DFT results

In2TiCl5 (indium titanium chloride) (Cm) was studied in r2SCAN+U+rVV10, where its dNN(Ti–Cl) equals 2.32 Å and its dNN(In–Cl) equals 2.94 Å.

Ba2Mg2SnSi (barium magnesium tin silicide) (P4mm) was studied in r²SCAN, where its dNN(Mg–Si) equals 2.86 Å, its dNN(Mg–Sn) equals 2.97 Å, its dNN(Ba–Mg) equals 3.53 Å and its dNN(Ba–Sn) equals 3.55 Å.

Within r²SCAN, CuP2S6 (C2/c) is found to have a dNN(P–S) of 2.00 Å and a dNN(Cu–S) of 2.27 Å.

Within r2SCAN+rVV10, NbS2BrCl (P-1) is found to have a distance between nearest sulfur atoms of 2.01 Å, a dNN(Nb–S) of 2.47 Å, a dNN(Nb–Cl) of 2.57 Å and a dNN(Nb–Br) of 2.74 Å.

Within r2SCAN+rVV10, SrAs2 (strontium arsenide) (Imma) is found to have a distance between nearest arsenic atoms of 2.47 Å and a dNN(Sr–As) of 3.27 Å.

the Ti-Cu-Zn compound Ti3Cu4Zn2 (Cccm) was studied in r²SCAN, where its distance between nearest copper atoms equals 2.45 Å, its dNN(Cu–Zn) equals 2.45 Å and its distance between nearest titanium atoms equals 2.54 Å.

FrRbCu2Po2 (Cm) was studied in r2SCAN+rVV10, where its distance between nearest copper atoms equals 2.52 Å, its dNN(Cu–Po) equals 2.68 Å, its dNN(Rb–Cu) equals 3.34 Å and its dNN(Fr–Cu) equals 3.38 Å.

Within r2SCAN+rVV10, Cs4H2S (I-42d) is found to have a dNN(Cs–H) of 3.19 Å and a dNN(Cs–S) of 3.32 Å.

AgTe2Se4 (P-1) was studied in r2SCAN+rVV10, where its dNN(Ag–Se) equals 2.64 Å and its dNN(Te–Se) equals 2.79 Å.

KWF5 (potassium tungsten fluoride) (C2/c) was studied in r2SCAN+U, where its dNN(W–F) equals 1.93 Å and its dNN(K–F) equals 2.59 Å.

NaGa(TeO3)2 (Pbca) was studied in r²SCAN, where its dNN(Te–O) equals 1.86 Å, its dNN(Ga–O) equals 1.91 Å and its dNN(Na–O) equals 2.43 Å.

Cu2CoMn3(PO4)6 (P1) was studied in r2SCAN+U, where its dNN(P–O) equals 1.49 Å, its dNN(Mn–O) equals 1.83 Å, its dNN(Co–O) equals 1.86 Å and its dNN(Cu–O) equals 1.98 Å.

Within r²SCAN, Hf2TiAs3 (P-3m1) is found to have a dNN(Ti–As) of 2.63 Å and a dNN(Hf–As) of 2.68 Å.

CsRbTeSe3 (C2/m) was studied in r2SCAN+rVV10, where its dNN(Te–Se) equals 2.49 Å, its dNN(Rb–Se) equals 3.41 Å and its dNN(Cs–Se) equals 3.53 Å.

Within r²SCAN, CuAuAl2Se4 (copper gold aluminum selenide) (I-42m) is found to have a dNN(Cu–Se) of 2.41 Å, a dNN(Al–Se) of 2.42 Å and a dNN(Au–Se) of 2.59 Å.

Within r²SCAN, HfFeRuSi (hafnium iron ruthenium silicide) (F-43m) is found to have a dNN(Fe–Si) of 2.61 Å, a dNN(Hf–Fe) of 2.61 Å and a dNN(Hf–Ru) of 2.61 Å.

Within r²SCAN, the Hf-Zr-Co compound Hf3ZrCo (Cmmm) is found to have a dNN(Hf–Co) of 2.52 Å and a dNN(Hf–Zr) of 3.19 Å.

Within r²SCAN, the Ba-Au-Zn-Al compound Ba2Au6ZnAl (R-3m) is found to have a dNN(Au–Al) of 2.51 Å, a dNN(Au–Zn) of 2.59 Å and a dNN(Ba–Au) of 3.49 Å.

Within r2SCAN+rVV10, Na3Sc2PuTe6 (sodium scandium plutonium telluride) (C2/m) is found to have a dNN(Sc–Te) of 2.95 Å, a dNN(Na–Te) of 3.11 Å and a dNN(Pu–Te) of 3.11 Å.

Within r2SCAN+rVV10, NaAgPuCl5 (sodium silver plutonium chloride) (C2/c) is found to have a dNN(Ag–Cl) of 2.56 Å, a dNN(Na–Cl) of 2.65 Å and a dNN(Pu–Cl) of 2.69 Å.

the Sr-Mg-Pt-Ga compound SrMg2PtGa (I4mm) was studied in r²SCAN, where its dNN(Pt–Ga) equals 2.49 Å, its dNN(Mg–Pt) equals 2.70 Å and its dNN(Sr–Ga) equals 3.36 Å.

Within r²SCAN, CaBiO2I (Cmcm) is found to have a dNN(Bi–O) of 2.23 Å, a dNN(Ca–O) of 2.33 Å and a dNN(Ca–I) of 3.57 Å.

Na2Ga2GeSe6 (Fdd2) was studied in r2SCAN+rVV10, where its dNN(Ge–Se) equals 2.35 Å, its dNN(Ga–Se) equals 2.38 Å and its dNN(Na–Se) equals 2.91 Å.

the Y-Pd-Cu-Ag compound YPd2Cu2Ag (Imm2) was studied in r²SCAN, where its distance between nearest copper atoms equals 2.49 Å, its dNN(Pd–Cu) equals 2.55 Å, its dNN(Cu–Ag) equals 2.87 Å and its dNN(Y–Pd) equals 2.98 Å.

Within r2SCAN+U, SrCuTeO5 (C2/c) is found to have a dNN(Cu–O) of 1.92 Å, a dNN(Te–O) of 1.92 Å and a dNN(Sr–O) of 2.50 Å.

AcCo2PaO6 (actinium cobalt protactinium oxide) (R-3) was studied in r2SCAN+U, where its dNN(Co–O) equals 2.05 Å, its dNN(Pa–O) equals 2.19 Å and its dNN(Ac–O) equals 2.53 Å.

Within r²SCAN, Zr4TiRu5 (P4/mmm) is found to have a dNN(Ti–Ru) of 2.72 Å and a dNN(Zr–Ru) of 2.81 Å.

Within r²SCAN, the Hf-Nb-Ru compound Hf5NbRu6 (Immm) is found to have a dNN(Hf–Ru) of 2.76 Å and a dNN(Nb–Ru) of 2.76 Å.

Within r²SCAN, NaSr2TcH6 (sodium strontium technetium hydride) (Fm-3m) is found to have a dNN(Tc–H) of 1.79 Å, a dNN(Na–H) of 2.13 Å and a dNN(Sr–H) of 2.78 Å.

NdAuPb (P63/mmc) was studied in r²SCAN, where its dNN(Au–Pb) equals 2.78 Å and its dNN(Nd–Pb) equals 3.41 Å.

Within r²SCAN, the V-Pd-Cu compound V2Pd4Cu3 (C2/m) is found to have a dNN(Pd–Cu) of 2.61 Å and a dNN(V–Pd) of 2.63 Å.

Within r2SCAN+rVV10, KAgMgBr4 (potassium silver magnesium bromide) (P2_1/m) is found to have a dNN(Mg–Br) of 2.48 Å, a dNN(Ag–Br) of 2.66 Å and a dNN(K–Br) of 3.23 Å.